Calculations on gaseous Mo(MeCp)(CO)(NO) (name: carbonyl(methylcyclopentadienyl)(nitrosyl)molybdenum) with binary-encounter-Bethe (BEB) theory on G0W0 levels//ωB97X-D3(BJ) (remark: not checked against measurements) yield a total electron-impact ionization cross section at 50 eV of 25.9 Å², a total electron-impact ionization cross section at 70 eV of 27.5 Å², a total electron-impact ionization cross section at 100 eV of 26.9 Å², a total electron-impact ionization cross section at 200 eV of 21.6 Å², a total electron-impact ionization cross section at 500 eV of 12.9 Å² and a total electron-impact ionization cross section at 1000 eV of 7.84 Å².